Pd6In2SnSb in Pmm2 | MACE-MPA-0 (machine-learned potential) | energy of formation -0.43 eV/atom
Y3PtPd2In3 in P-62m | r2SCAN+SOC (remark: doubtful: it includes the strain energy of another functional's geometry) | energy of formation -0.96 eV/atom
Ti3NSe in Cmcm | DFT-PBEsol | energy of formation -1.37 eV/atom
V5Rh4Pd in P4/mmm | DFT-PBEsol | energy of formation -0.35 eV/atom
Ti3WNi2 in P4/mmm | DFT-r2SCAN | energy of formation -0.23 eV/atom
barite-type TlO4Cl | MACE-MPA-0 (machine-learned potential) | energy of formation -0.44 eV/atom; vs experiment: formation enthalpy = -138 kJ/mol, or -0.238 eV/atom (orthorhombic, 298 K)
Sr2CaMgCl8 in Immm | DFT (LDA) (remark: doubtful: it includes the strain energy of another functional's geometry) | energy of formation -2.46 eV/atom
NiPSe3 in C2/m | PET-OMat-S (machine-learned potential) (remark: not the ground state; doubtful: it includes the strain energy of another functional's geometry) | energy of formation -0.13 eV/atom
In2S3 in I4_1/amd | AM05 (remark: doubtful: it includes the strain energy of another functional's geometry) | energy of formation -0.52 eV/atom; vs experiment: formation enthalpy = -85 kcal/mol (298 K)
Cd2Si2P3As in C2 | DFT-r2SCAN | energy of formation -0.27 eV/atom
Zr5Se4 in I4/m | DFT-PBEsol | energy of formation -1.23 eV/atom
ordered SrMg0.25Zn0.75 in I4/mmm | WC (remark: doubtful: it includes the strain energy of another functional's geometry) | energy of formation -0.05 eV/atom